Simulation summary

the gas-phase reaction InBr3(OH2) → InBr3 + H2O by PBE0-D3(BJ) (remark: this method missed its lab check) -> bond dissociation enthalpy at 298 K 68.2 kJ/mol, reaction entropy at 298 K and 1 bar 122 J/(mol K)
gas-phase reaction IrCp(CO)(NH3) → IrCp(NH3) + CO by CCSD(T)//PBE0-D3(BJ) (remark: not checked against measurements) -> bond dissociation enthalpy at 298 K 272.3 kJ/mol
the gas-phase reaction GeH3(SiH3) → GeH2(SiH3) + H by r2SCAN-D4//PBE0-D3(BJ) -> bond dissociation enthalpy at 298 K 331.4 kJ/mol
gas-phase reaction RhCl3 → RhCl2 + Cl by CCSD(T)//PBE0-D3(BJ) (remark: not checked against measurements; a ground state's spin is unsure; the program warned about an electronic state) -> bond dissociation enthalpy at 298 K 244.5 kJ/mol
gas-phase reaction Sc(NH2)3 → Sc(NH2)2 + NH2 by ωB97M(2)//PBE0-D3(BJ) (remark: not checked against measurements) -> bond dissociation enthalpy at 298 K 423.0 kJ/mol
gas-phase reaction W(CO)5(OH2) → W(CO)4(OH2) + CO by CCSD(T)//PBE0-D3(BJ) -> bond dissociation enthalpy at 298 K 150.4 kJ/mol
gas-phase reaction Se(nPr)2 → Se(nPr) + nPr by ωB97M-V//PBE0-D3(BJ) -> bond dissociation enthalpy at 298 K 263.2 kJ/mol, Gibbs energy of reaction at 298 K and 1 bar 203 kJ/mol, Gibbs energy of reaction at 500 K and 1 bar 161 kJ/mol, Gibbs energy of reaction at 700 K and 1 bar 118 kJ/mol
gas-phase reaction Hf(NMe2)4(NMe3) → Hf(NMe2)4 + NMe3 by PBE0-D3(BJ) (remark: not checked against measurements) -> bond dissociation enthalpy at 298 K 36.1 kJ/mol, reaction entropy at 298 K and 1 bar 186 J/(mol K)
gas-phase reaction MnCp(CO)2(CNMe) → MnCp(CO)(CNMe) + CO, CNMe: methyl isocyanide by PBE0-D3(BJ) (remark: this method missed its lab check) -> bond dissociation enthalpy at 298 K 190.1 kJ/mol, reaction entropy at 298 K and 1 bar 187 J/(mol K)
gas-phase reaction BBr3(OMe2) → BBr3 + Me2O by CCSD(T)//PBE0-D3(BJ) -> bond dissociation enthalpy at 298 K 63.2 kJ/mol
gas-phase reaction PMe2(SH) → PMe2 + SH by PBE0-D3(BJ) (remark: not checked against measurements) -> bond dissociation enthalpy at 298 K 290.5 kJ/mol, reaction entropy at 298 K and 1 bar 152 J/(mol K)
gas-phase reaction Hf(OMe)3(SH) → Hf(OMe)3 + SH by r2SCAN-D4//PBE0-D3(BJ) (remark: not checked against measurements) -> bond dissociation enthalpy at 298 K 390.0 kJ/mol
gas-phase reaction GeMe2 → GeMe + Me by CCSD(T)//PBE0-D3(BJ) (remark: a structure keeps a stray imaginary mode) -> bond dissociation enthalpy at 298 K 265.2 kJ/mol
gas-phase reaction La(iPrCp)3 → La(iPrCp)2 + iPrCp by ωB97M(2)//PBE0-D3(BJ) (remark: not checked against measurements) -> bond dissociation enthalpy at 298 K 434.2 kJ/mol
gas-phase reaction SnMe2Cl2 → SnMeCl2 + Me by PBE0-D3(BJ) -> bond dissociation enthalpy at 298 K 276.2 kJ/mol, reaction entropy at 298 K and 1 bar 162 J/(mol K)
gas-phase reaction Cu(hfac)2(OMe2) → Cu(hfac)2 + Me2O, hfac: hexafluoroacetylacetonato by ωB97M(2)//PBE0-D3(BJ) (remark: this method missed its lab check) -> bond dissociation enthalpy at 298 K 55.0 kJ/mol